* hexagonal Ag2BaSi (space group P6_3/mmc): r2SCAN average volume per atom 25.3 Å³/atom
* InAl4NAs4 (space group R3m): r2SCAN average volume per atom 21.2 Å³/atom
* monoclinic Ni4RuCo3Si4 (space group Cm): PBEsol ΔH_f -0.55 eV/atom
* orthorhombic GaAlS2Te (space group Pmm2), shear strain of +1.5% between the [100] and [001] directions: rev-vdW-DF2 calculated energy gap 2.21 eV